formula	space group	case	theory	remark	result
distrontium germanide	Fm-3m, no. 225	uniaxially strained by -1.5% along [111], zero transverse strain	LDA	-	total energy per atom referenced to zero strain 1.714 meV per atom; uniaxial tensile stress (negative in compression) -0.797 GPa
Si2CGe	Pmm2, no. 25	-2.25% [010] uniaxial strain	optB86b-vdW	doubtful	total energy per atom referenced to zero strain 4.155 meV per atom
GaAl5SbAs5	P3m1, no. 156	-4.5% biaxial strain in (0001), no Poisson relaxation	GFN1-xTB (tight binding)	-	total energy per atom referenced to zero strain 50.86 meV per atom; average of the two in-plane principal stresses (tension taken as positive) -9.001 GPa
magnesium monoxide	P4_2/mnm, no. 136	-1.5% [110] uniaxial strain	SCAN+rVV10	-	total energy per atom referenced to zero strain 1.529 meV per atom; uniaxial tensile stress (negative in compression) -2.053 GPa
RbAlPH	P6_3mc, no. 186	+3% biaxial strain in (0001), no Poisson relaxation	SCAN	-	total energy per atom referenced to zero strain 13.82 meV per atom; average of the two in-plane principal stresses (tension taken as positive) 3.296 GPa
SbNTe	P21/c	+1% biaxial strain in the (001) plane	rVV10	doubtful: the cells may differ in a second way, such as a distortion that only some of them made, so their differences needn't come from the stated change	total energy per atom referenced to zero strain -1.015 meV per atom
orthorhombic chromium monoboride	-	+3.6% shear, axes [100] and [010]	SevenNet-l3i5 (machine-learned potential)	-	total energy per atom referenced to zero strain 4.962 meV per atom; σ_shear 5.260 GPa
hafnium tin sulfide (HfSnS4)	P3m1, no. 156	+4.5% [1-100] uniaxial strain	PET-OMat-S+D3(BJ) (machine-learned potential)	-	total energy per atom referenced to zero strain 16.74 meV per atom; uniaxial tensile stress (negative in compression) 5.190 GPa
K2HgSiSe4	I-42m	-1.2% uniaxial strain along [001]	PET-MAD-S 1.6 (machine-learned potential)	-	total energy per atom referenced to zero strain 0.884 meV per atom; uniaxial tensile stress (negative in compression) -0.848 GPa
dilithium oxide	P4_2/mnm, no. 136	-0.75% [100] uniaxial strain	PET-MAD-S 1.6 (machine-learned potential)	-	total energy per atom referenced to zero strain 0.075 meV per atom; uniaxial tensile stress (negative in compression) -0.290 GPa
Ba2H3Br	P-3m1, no. 164	+1.5% shear, axes [11-20] and [1-100]	GGA-PBEsol	-	total energy per atom referenced to zero strain 0.326 meV per atom; σ_shear 0.336 GPa
SiGe	P-3m1, no. 164	+1.5% biaxial strain in (0001), no Poisson relaxation	WC	-	total energy per atom referenced to zero strain 5.870 meV per atom; average of the two in-plane principal stresses (tension taken as positive) 2.894 GPa
Al4P2AsSb	R3m, no. 160	+3% isotropic strain within the (0001) plane	r²SCAN+D3(BJ)	-	total energy per atom referenced to zero strain 20.75 meV per atom; average of the two in-plane principal stresses (tension taken as positive) 4.645 GPa
HgTl2PbBr4	C2/m	-0.75% biaxial strain in the (010) plane	r²SCAN	-	total energy per atom referenced to zero strain 0.285 meV per atom; average of the two in-plane principal stresses (tension taken as positive) -0.180 GPa
rhombohedral lanthanum aluminium oxide	R-3c, no. 167	-1% [11-20] uniaxial strain	r²SCAN	-	total energy per atom referenced to zero strain 0.824 meV per atom; uniaxial tensile stress (negative in compression) -2.598 GPa
NiAs-type magnesium telluride	P6_3/mmc, no. 194	+3% shear, axes [1-100] and [11-20]	rev-vdW-DF2	-	total energy per atom referenced to zero strain 1.357 meV per atom; σ_shear 0.624 GPa
Sn2SiGe5	Cm, no. 8	+3% isotropic strain within the (001) plane	PET-MAD-S 1.6 (machine-learned potential)	-	total energy per atom referenced to zero strain 14.67 meV per atom; average of the two in-plane principal stresses (tension taken as positive) 3.021 GPa
Ruddlesden-Popper Ba2SnO4	I4/mmm	-0.8% biaxial strain in the (001) plane	rev-vdW-DF2	-	total energy per atom referenced to zero strain 1.519 meV per atom; average of the two in-plane principal stresses (tension taken as positive) -1.667 GPa
eta-AuSn4	Ccce, no. 68	+0.8% isotropic strain within the (001) plane	MACE-MPA-0 (machine-learned potential)	-	total energy per atom referenced to zero strain 0.712 meV per atom; average of the two in-plane principal stresses (tension taken as positive) 0.533 GPa
CdZn7Se2Te6	Pmm2, no. 25	-1.6% isotropic strain within the (010) plane	Stillinger-Weber (force field)	-	total energy per atom referenced to zero strain 4.371 meV per atom; average of the two in-plane principal stresses (tension taken as positive) -1.634 GPa
strontium aluminum carbide (SrAl2C2)	P-3m1, no. 164	+1% biaxial strain in (0001), no Poisson relaxation	r²SCAN	-	total energy per atom referenced to zero strain 2.693 meV per atom; average of the two in-plane principal stresses (tension taken as positive) 3.054 GPa
Ge5SiN8	F-43m, no. 216	+1.5% isotropic strain within the (111) plane	GGA-PBEsol	-	total energy per atom referenced to zero strain 8.138 meV per atom; average of the two in-plane principal stresses (tension taken as positive) 8.721 GPa
Ge2N2O	Cmc21	+1% uniaxial strain along [010]	GGA-PBEsol	-	total energy per atom referenced to zero strain 0.598 meV per atom; uniaxial tensile stress (negative in compression) 1.382 GPa
Na2PbCdCl6	R3	+1.5% uniaxial strain along [1-100]	GGA-PBEsol	-	total energy per atom referenced to zero strain 0.408 meV per atom; uniaxial tensile stress (negative in compression) 0.335 GPa
Cs2AgBiCl6 double perovskite	Fm-3m	-1.6% biaxial strain in the (001) plane	GGA-PBEsol	-	total energy per atom referenced to zero strain 2.791 meV per atom; average of the two in-plane principal stresses (tension taken as positive) -0.970 GPa
Zn4OTe3	P-43m, no. 215	+1.5% isotropic strain within the (001) plane	PET-OMAD-S (machine-learned potential)	-	total energy per atom referenced to zero strain 2.530 meV per atom; average of the two in-plane principal stresses (tension taken as positive) 1.141 GPa
BeO	P42/mnm	+1% uniaxial strain along [001]	GGA-PBEsol	-	total energy per atom referenced to zero strain 0.775 meV per atom; uniaxial tensile stress (negative in compression) 3.955 GPa
sodium indium phosphide (Na3InP2)	Ibam, no. 72	-3% isotropic strain within the (001) plane	r²SCAN+D3(BJ)-ATM	-	total energy per atom referenced to zero strain 5.441 meV per atom; average of the two in-plane principal stresses (tension taken as positive) -1.274 GPa
RbCdYBr5Cl	P1	-1% uniaxial strain along [001]	r²SCAN	-	total energy per atom referenced to zero strain 0.081 meV per atom; uniaxial tensile stress (negative in compression) -0.069 GPa
GeSiC2	P-4m2, no. 115	+1% isotropic strain within the (001) plane	r²SCAN	-	total energy per atom referenced to zero strain 2.787 meV per atom; average of the two in-plane principal stresses (tension taken as positive) 4.069 GPa
Cd2HgZnSe4	Cm	-0.8% biaxial strain in the (001) plane	r²SCAN	-	total energy per atom referenced to zero strain 0.694 meV per atom; average of the two in-plane principal stresses (tension taken as positive) -0.510 GPa
In2Ga3As2Sb3	R3m, no. 160	+1% biaxial strain in (10-10), no Poisson relaxation	r²SCAN	-	total energy per atom referenced to zero strain 2.183 meV per atom; average of the two in-plane principal stresses (tension taken as positive) 1.218 GPa